| Crystal | Symmetry | Case | Method | Remark | Result |
|---|---|---|---|---|---|
| Ba2Hf2N3H3 | P-4m2 | - | LDA | - | harmonic mean of the directional hole effective masses 0.676 mₑ |
| MoSeTe | P-6m2 | - | rSCAN | - | harmonic mean of the directional hole effective masses 1.004 mₑ |
| Ca2TiSnO6 | P4/mmm | under 9 GPa | PBEsol | doubtful | harmonic mean of the directional hole effective masses 1.104 mₑ |
| GaAlN2 | P3m1 | [0001] axis strained uniaxially by +1% | LDA | - | harmonic mean of the directional hole effective masses 0.610 mₑ; energy relative to the unstrained structure 1.231 meV atom⁻¹; uniaxial stress σ (positive in tension) 3.681 GPa |
| Y2Sc2GaN5 | R3m | -3% equibiaxial strain in (0001) | MS2 | - | harmonic mean of the directional hole effective masses 0.496 mₑ |
| CsGeI3 (cesium germanium iodide) | R3m | +1% equibiaxial strain in (11-20) | r2SCAN | - | harmonic mean of the directional hole effective masses 0.223 mₑ; energy relative to the unstrained structure 0.520 meV atom⁻¹; average in-plane stress (σ_xx + σ_yy)/2 (tensile > 0) 0.184 GPa |
| Pb2ZrTiO6 (PZT 50/50) | Pmm2 | - | r2SCAN | doubtful | harmonic mean of the directional hole effective masses 0.540 mₑ |
| CsN3 | P4/mmm | - | LDA | - | harmonic mean of the directional hole effective masses 2.017 mₑ; C11 38.80 GPa; C12 13.00 GPa; C13 17.72 GPa; C33 65.18 GPa |